| formula | symmetry | case | method | remark | result |
|---|---|---|---|---|---|
| gaseous TeCl(NEt2) | - | name: chloro(diethylamido)tellurium | binary-encounter-Bethe (BEB) theory on Hartree-Fock orbitals with an ωB97M-V threshold | not checked against measurements | E(σ_max) for electron-impact ionization 70 eV |
| bare monoclinic HfO2(-111) | - | reaction SiH3* → SiH2* + H* (further dissociation; following SiH3(NiPr2) → SiH3* + NiPr2*; the grafted Si is bonded to one O of the surface), 1.31 nm² cell | r2SCAN+rVV10 | not checked against measurements | activation energy 0.78 eV; barrier ΔE‡ to the back reaction 0.12 eV |
| (101)-oriented α-cristobalite SiO₂ with a single-silanol surface concentration of 4.9 × 10¹⁴ cm⁻² | - | adsorbed product of the step O-Mo(NtBu)2(NMe2)* + H2O → O-Mo(NtBu)(NHtBu)(NMe2)(OH)* (earlier: Mo(NtBu)2(NMe2)2 binds at O-H and loses NMe2 as HNMe2), areal coverage of 0.61 per square nanometer | r2SCAN on r2SCAN+rVV10 geometries | the product may have lower forms | ΔVL on adsorption with respect to the adsorbate-free substrate -0.94 eV |
| ZrHfO₄ | Pc | fluorine–lanthanum complex (F_O–La_Hf), atomically ordered alloy, global-minimum geometry for each charge state q | DD-r2SCAN | its two charges lie on unlike sites or axes; not checked against measurements | acceptor ionization energy (−1/0) 5.70 eV; pressure coefficient of the energy separation from the VBM up to the (0/-1) level 18 meV/GPa; d(EC − ET)/dp, 0/-1 level -5 meV/GPa |